Simulation summary

crystal, case, functional, remark, mean NN distance dNN of Mn [angstrom], distance from Mn to its closest neighboring atom [angstrom], max. Mn NN distance [angstrom], displacement of the Mn atom from its ideal lattice site [angstrom], magnetic moment per impurity atom [μB], average distance from the original host atom to its nearest neighbors before substitution [angstrom]
hexagonal 2H-WSe₂ (P63/mmc) with W sites 4.17% occupied by Mn (6.7×10²⁰ dopants/cm³), "bulk layered crystal, periodic array of neutral dopants, at the undoped r2SCAN+rVV10 lattice, site symmetry mm2", r²SCAN+rVV10, "not checked against measurements; another form is close in energy, and other methods may prefer it", 2.455, 2.430, 2.467, 0.12, 1, 2.533